We ran r2SCAN ΔSCF on r2SCAN+rVV10 geometries on an O atom (bonded to O, and to 2 Hf of the surface) of intact adsorbed O3 on bare m-HfO2(001) surface (coverage 0.95 per nm²) (remark: not checked against measurements; the surface is metastable, as it has a lower form; at best metastable, as a reacted form is lower; a bond of the surface opens) and found that its initial-state part of the O 1s shift (relative to O bonded to O in gaseous O3) is -1.26 eV.
We ran r2SCAN ΔSCF on r2SCAN+rVV10 geometries on a surface O atom (bonded to O and 3 La; 1.4 Å below the adsorbate-free surface's top heavy atom) beside reacted F2 (split into 2 × F (on La)) on pristine (0001) facet of hexagonal-phase La2O3 (coverage 0.83 per nm²) (remark: its lab check passed, but had no case like this; the substrate's O line converged slowly; other products may be lower) and found that its initial-state part of the O 1s shift (relative to the substrate's own line) is 2.62 eV.
When an O atom (bonded to C) of intact adsorbed CO on hydroxylated m-ZrO2(-111) at a bridging OH coverage of 4.5 nm⁻² (coverage 0.75 per nm²) is calculated with r2SCAN ΔSCF on r2SCAN+rVV10 geometries (remark: not checked against measurements), the initial-state part of the O 1s shift (relative to O bonded to C in gaseous CO) is 0.45 eV.
We ran r2SCAN ΔSCF on r2SCAN+rVV10 geometries on an O atom (in C2F3O2; bonded to C, and to Y of the surface) of the adsorbed product of the step OH* + CF3COOH → O2CCF3* + H2O on Y2O3(111) (bixbyite, hydroxylated, bridging OH: 3.1 nm⁻²) (coverage 0.52 per nm²) (remark: its lab check passed, but had no case like this; the product may have lower forms) and found that its initial-state part of the O 1s shift (relative to the substrate's own line) is 2.32 eV.
When an O atom (bonded to 2 Si at 1.67 to 1.68 Å with an angle of 139°; 1.7 Å from the defect's centre; at the interface) at a Si dangling bond (backed by two Si and one O) (charge 0; spin moment 1 μB; 0.7 Å into the Si from the interface) in a stack of HfSiO4-on-silicon system with (001) substrate orientation is calculated with PBEsol ΔSCF on HSE06 geometries (remark: atoms' shifts narrowly missed their lab check; one small model of the interface), the initial-state part of the O 1s shift (relative to the same atom without the defect) is 0.05 eV and the final-state (screening) part of the O 1s shift (relative to the same atom without the defect) is -0.14 eV.
When an O atom (bonded to 2 Al at 1.76 Å and 1 In at 2.15 Å; 4.3 Å from the defect's centre; 1.3 Å into the amorphous Al2O3 from the interface) at an In dangling bond (backed by two P and one O) (charge 0; spin moment 1 μB; 0.4 Å into the InP from the interface) in a stack of Al2O3 on In-terminated InP(001) is calculated with PBEsol ΔSCF on HSE06 geometries (remark: atoms' shifts narrowly missed their lab check; one small model of the interface), the initial-state part of the O 1s shift (relative to the mean line inside the amorphous Al2O3 without the defect) is 0.31 eV and the final-state (screening) part of the O 1s shift (relative to the mean line inside the amorphous Al2O3 without the defect) is -0.59 eV.
We ran r2SCAN ΔSCF on r2SCAN+rVV10 geometries on an O atom (bonded to N) of intact adsorbed N2O on pristine anatase TiO2(101) (coverage 0.86 per nm²) (remark: not checked against measurements) and found that its initial-state part of the O 1s shift (relative to O bonded to N in gaseous N2O) is 0.80 eV.
We ran r2SCAN ΔSCF on r2SCAN+rVV10 geometries on an O atom (bonded to O, and to As of the surface) of intact adsorbed O3 on bare In0.5Ga0.5As(110) (coverage 0.69 per nm²) (remark: not checked against measurements; the alloy is an ordered stand-in; at best metastable, as a reacted form is lower) and found that its initial-state part of the O 1s shift (relative to O bonded to O in gaseous O3) is -1.25 eV.
When an O atom (in HO2; bonded to O, and to Ga of the surface; accepting an H bond from O) of the adsorbed product of the step OH* + H2O2 → OOH* + H2O on hydroxylated β-Ga2O3(010) surface with 5.8 terminal and 5.8 bridging OH groups per nm² (coverage 0.73 per nm²) is calculated with r2SCAN ΔSCF on r2SCAN+rVV10 geometries (remark: its lab check passed, but had no case like this; the product may have lower forms), the initial-state part of the O 1s shift (relative to the substrate's own line) is 0.99 eV.
We ran PBEsol ΔSCF on HSE06 geometries on an added O atom (bonded to 1 H at 0.96 Å and 2 Al at 1.84 to 2.05 Å; 0.7 Å into the amorphous Al2O3 from the interface) at an As dangling bond (backed by one Al, one Ga and one In) with added OH (charge -1; spin moment 1 μB; 0.1 Å into the In0.5Ga0.5As from the interface) in a stack of Al2O3 on the As-terminated In0.5Ga0.5As(001) surface (remark: atoms' shifts narrowly missed their lab check; one small model of the interface; the alloy is an ordered stand-in; the passivant doesn't stay bonded at the defect; the defect has rebonded away from its first site) and found that its initial-state part of the O 1s shift (relative to the mean line inside the amorphous Al2O3 without the defect) is -0.17 eV and its final-state (screening) part of the O 1s shift (relative to the mean line inside the amorphous Al2O3 without the defect) is -0.23 eV.
When an O atom (in ClHOSb; bonded to H and Sb; accepting an H bond from O, donating an H bond to O) of the adsorbed product of the step O-SbCl2* + H2O → O-SbCl(OH)* + HCl (earlier: SbCl3 binds at O-H and loses Cl as HCl) on α-cristobalite SiO2(101) with 4.9 single silanols per nm² (coverage 0.61 per nm²) is calculated with r2SCAN ΔSCF on r2SCAN+rVV10 geometries (remark: its lab check passed, but had no case like this; the product may have lower forms), the initial-state part of the O 1s shift (relative to the substrate's own line) is 0.21 eV.